{"formula": "amorphous oxide with a metal composition of In:Ga:Zn = 3:1:1", "case": "In atom (bonded to 6 O at 2.08 to 2.53 Å), pristine, quenched model 4", "xc": "LAK on r2SCAN geometries", "remark": "such values missed their lab check, which had only other elements; a learned potential made the glass", "¹¹⁵In NMR quadrupolar coupling parameter C_Q [MHz]": -268}
{"formula": "low-density a-InGaZnO₄ model with ρ = 4.75 g·cm⁻³", "case": "In atom (bonded to 6 O at 2.09 to 2.35 Å), pristine, quenched model 8", "xc": "LAK on r2SCAN geometries", "remark": "such values missed their lab check, which had only other elements; a learned potential made the glass", "¹¹⁵In NMR quadrupolar coupling parameter C_Q [MHz]": -131}
{"formula": "amorphous In-Ga mixed oxide with a molar In-to-Ga ratio of 3:1", "case": "In atom (bonded to 6 O; 2.69 Å from the defect) at interstitial H (charge -1; as a hydroxyl; nearest metals In at 2.6 Å, In at 2.7 Å, In at 2.8 Å, In at 2.9 Å and In at 3.1 Å)", "xc": "r2SCAN", "remark": "such values missed their lab check, which had only other elements; a learned potential made the glass; it may ionize in a larger cell; metals trap two of the electrons, and in HSE06 such forms are almost never as stable as charge +1; the sign means little, as η is near 1", "¹¹⁵In NMR quadrupolar coupling parameter C_Q [MHz]": -229, "η (EFG)": 0.97}
{"formula": "amorphous oxide with a metal composition of In:Ga:Zn = 1:3:2", "case": "In atom (bonded to 5 O at 2.08 to 2.16 Å), pristine, quenched model 4", "xc": "LAK on r2SCAN geometries", "remark": "such values missed their lab check, which had only other elements; a learned potential made the glass", "¹¹⁵In NMR quadrupolar coupling parameter C_Q [MHz]": 153}
{"formula": "amorphous oxide with a metal composition of In:Ga:Zn = 3:2:1", "case": "In atom (bonded to 5 O; 3.49 Å from the defect) at interstitial H (charge +1; as a hydroxyl; nearest metals Ga at 2.4 Å, Ga at 2.7 Å, In at 2.8 Å, Ga at 3.1 Å and Ga at 3.4 Å)", "xc": "r2SCAN", "remark": "such values missed their lab check, which had only other elements; a learned potential made the glass", "¹¹⁵In NMR quadrupolar coupling parameter C_Q [MHz]": 232, "η (EFG)": 0.37}
{"formula": "amorphous oxide with a metal composition of In:Ga:Zn = 5:1:3", "case": "In atom (bonded to 5 O and 1 H; to 6 O without the defect; 2.06 Å from the defect) at an O vacancy holding two H (charge 0; as two H on metals; the missing O was bonded to 2 In and 1 Zn; nearest metals In at 2.1 Å, In at 2.1 Å, Zn at 2.2 Å, In at 3.2 Å and Zn at 3.2 Å)", "xc": "r2SCAN", "remark": "such values missed their lab check, which had only other elements; a learned potential made the glass", "¹¹⁵In NMR quadrupolar coupling parameter C_Q [MHz]": -160, "η (EFG)": 0.24}
{"formula": "amorphous In-Zn mixed oxide with a molar In-to-Zn ratio of 5:1", "case": "In atom (bonded to 6 O; 3.60 Å from the defect) at an O vacancy holding one H (charge +1; as H on metal; the missing O was bonded to 3 In and 1 Zn; nearest metals In at 2.0 Å, Zn at 2.5 Å, In at 2.6 Å, In at 2.8 Å and In at 3.0 Å)", "xc": "HSE06 on r2SCAN geometries", "remark": "such values missed their lab check, which had only other elements; a learned potential made the glass; the sign means little, as η is near 1", "¹¹⁵In NMR quadrupolar coupling parameter C_Q [MHz]": -215}
{"formula": "amorphous oxide with a metal composition of In:Ga:Zn = 2:1:1", "case": "In atom (bonded to 6 O; to 5 O without the defect; 2.76 Å from the defect) at interstitial H (charge -1; as a hydroxyl; nearest metals In at 2.8 Å, In at 2.8 Å, In at 2.9 Å, In at 3.0 Å and In at 3.1 Å)", "xc": "HSE06 on r2SCAN geometries", "remark": "such values missed their lab check, which had only other elements; a learned potential made the glass; it may ionize in a larger cell; metals trap two of the electrons, and in HSE06 such forms are almost never as stable as charge +1; includes a lasting rearrangement of the glass", "¹¹⁵In NMR quadrupolar coupling parameter C_Q [MHz]": -342}
{"formula": "am-In₂O₃", "case": "In atom (bonded to 6 O; 2.78 Å from the defect) at interstitial H (charge -1; as a hydroxyl; nearest metals In at 2.7 Å, In at 2.7 Å, In at 2.8 Å, In at 3.0 Å and In at 3.1 Å)", "xc": "r2SCAN", "remark": "such values missed their lab check, which had only other elements; a learned potential made the glass; it may ionize in a larger cell; metals trap two of the electrons, and in HSE06 such forms are almost never as stable as charge +1", "¹¹⁵In NMR quadrupolar coupling parameter C_Q [MHz]": -224, "η (EFG)": 0.52}
{"formula": "amorphous oxide with a metal composition of In:Ga:Zn = 4:1:1", "case": "In atom (bonded to 6 O at 2.07 to 2.38 Å), pristine, quenched model 4", "xc": "HSE06 on r2SCAN geometries", "remark": "such values missed their lab check, which had only other elements; a learned potential made the glass", "¹¹⁵In NMR quadrupolar coupling parameter C_Q [MHz]": 259}
{"formula": "amorphous oxide with a metal composition of In:Ga:Zn = 4:2:3", "case": "In atom (bonded to 6 O; 2.65 Å from the defect) at an O vacancy holding one H (charge -1; as H on metal; the missing O was bonded to 1 In, 1 Ga and 1 Zn; nearest metals Ga at 1.4 Å, In at 1.8 Å, Zn at 2.2 Å, In at 3.2 Å and Zn at 3.3 Å)", "xc": "HSE06 on r2SCAN geometries", "remark": "such values missed their lab check, which had only other elements; a learned potential made the glass; it may ionize in a larger cell; metals trap two of the electrons, and in HSE06 such forms are almost never as stable as charge +1", "¹¹⁵In NMR quadrupolar coupling parameter C_Q [MHz]": -142}
{"formula": "amorphous In-Ga-Zn oxide (In:Ga:Zn = 3:1:2)", "case": "In atom (bonded to 5 O at 2.08 to 2.22 Å), defect-free, quenched sample 7", "xc": "r2SCAN with semicore states", "remark": "such values missed their lab check, which had only other elements; a learned potential made the glass", "¹¹⁵In NMR quadrupolar coupling parameter C_Q [MHz]": 134}
{"formula": "amorphous In-Zn mixed oxide with a molar In-to-Zn ratio of 1:1", "case": "In atom (bonded to 5 O at 2.04 to 2.28 Å), pristine, quenched model 3", "xc": "r2SCAN with semicore states", "remark": "such values missed their lab check, which had only other elements; a learned potential made the glass", "¹¹⁵In NMR quadrupolar coupling parameter C_Q [MHz]": -403}
{"formula": "amorphous In-Ga oxide (In:Ga = 1:1)", "case": "In atom (bonded to 4 O at 2.00 to 2.14 Å), defect-free, quenched sample 4", "xc": "r2SCAN", "remark": "such values missed their lab check, which had only other elements; a learned potential made the glass; the sign means little, as η is near 1", "¹¹⁵In NMR quadrupolar coupling parameter C_Q [MHz]": 321, "η (EFG)": 0.98}
{"formula": "amorphous oxide with a metal composition of In:Ga:Zn = 10:1:1", "case": "In atom (bonded to 6 O; 3.91 Å from the defect) at an O vacancy (charge 0; the missing O was bonded to 2 In and 1 Zn; nearest metals In at 1.7 Å, In at 1.9 Å, Zn at 2.1 Å, In at 3.4 Å and In at 3.5 Å)", "xc": "HSE06 on r2SCAN geometries", "remark": "such values missed their lab check, which had only other elements; a learned potential made the glass; it may ionize in a larger cell", "¹¹⁵In NMR quadrupolar coupling parameter C_Q [MHz]": 257}
{"formula": "amorphous oxide with a metal composition of In:Ga:Zn = 1:2:1", "case": "In atom (bonded to 5 O and 1 H; to 5 O without the defect; 2.01 Å from the defect) at an O vacancy holding two H (charge +2; as one H on metal and a hydroxyl; the missing O was bonded to 1 In, 2 Ga and 1 Zn; nearest metals Ga at 1.7 Å, Ga at 2.2 Å, In at 2.4 Å, Zn at 2.5 Å and Zn at 3.6 Å)", "xc": "r2SCAN", "remark": "such values missed their lab check, which had only other elements; a learned potential made the glass", "¹¹⁵In NMR quadrupolar coupling parameter C_Q [MHz]": -271, "η (EFG)": 0.83}